ordered NiSi0.25Ge0.75 (Pmn2_1), under uniaxial strain of -3% in the [001] direction by r²SCAN (remark: doubtful) -> energy difference ΔE with respect to the unstrained lattice 4.753 meV per atom
L12 TaCo3 (Pm-3m), +0.75% biaxial strain in the (110) plane by CHGNet 0.3.0 (machine-learned potential) -> energy difference ΔE with respect to the unstrained lattice 1.207 meV per atom, average of the two in-plane principal stresses (tension taken as positive) 2.242 GPa
AlPO4 (I-4), -2.25% biaxial strain parallel to (001), zero out-of-plane strain by GGA-PBEsol -> energy difference ΔE with respect to the unstrained lattice 1.928 meV per atom, average of the two in-plane principal stresses (tension taken as positive) -0.897 GPa
alpha-CsCl (Pm-3m), (111) in-plane biaxial strain of -1% by revPBE+D3 -> energy difference ΔE with respect to the unstrained lattice 0.836 meV per atom, average of the two in-plane principal stresses (tension taken as positive) -0.345 GPa